amorphous SiO<sub>2</sub> surface with an OH density of 4.1 nm⁻², MoCl5 adsorbed on a full inhibitor layer of butyl(dimethylamino)dimethylsilane (bound by SiMe2(nBu)(NMe2) + H* → SiC6H15* + C2H7N; 2.1 per nm²), less one molecule per cell,, 1.45 nm² cell
functional: transition-state theory on HSE06-D3(BJ)//r2SCAN+rVV10
remark: not checked against measurements; one patch of a glass that a learned potential made; the slab has a lower form; with estimated vibrations
k<sub>B</sub> T² d ln k<sub>des</sub>/dT for molecular desorption at 400 °C: 0.73 eV
250 °C rate constant for desorption as the intact molecule, as log10(k/s⁻¹): 9.5
400 °C rate constant for desorption as the intact molecule, as log10(k/s⁻¹): 11.1
550 °C rate constant for desorption as the intact molecule, as log10(k/s⁻¹): 12.1